r2SCAN+rVV10 predicts that the reaction Si-H + NH3 → Si-NH2 + H2 of one molecule with one Si-H bond in amorphous SiCN:H dielectric whose H atomic fraction is 39% (represented by Si36N22C28H54) (at one 1.49 Å bond picked for a low transition state, with the attacked Si bonded to 1 H, 1 N and 2 C, and the leaving H to 1 Si, with the molecule beside it, before it reacts) (remark: the glass is a bond-switching model) has a net atomic charge on the attacked Si (Bader) of 2.83 e, a QTAIM charge of the leaving H atom of -0.68 e, a net Bader charge on the reacting molecule's N of -1.22 e and an atoms-in-molecules (AIM) net charge of the transferred hydrogen of 0.42 e.